First-principles data

compound  symmetry  theory  bulk elastic modulus [GPa]  experiment
Au2MgTi  Fm-3m, No. 225  DFT (r2SCAN)  129  -
Li3Zn2Ga9  Immm  DFT (r2SCAN)  57  -
alpha-HfO8W2  -  DFT (r2SCAN)  102  bulk modulus 69 GPa (α, 298 K)
As24Ga31NbSb8  R3m, No. 160  r2SCAN+rVV10  68  -
HfSn15Te16  R-3m, No. 166  r2SCAN+rVV10  46  -
NaAl(SO4)2  C2/m  r2SCAN+rVV10  58  -
Au3Ca2Sb  Pmm2, No. 25  DFT (r2SCAN)  63  -
BaF2O5TeW  P21/c, No. 14  r2SCAN+rVV10  53  -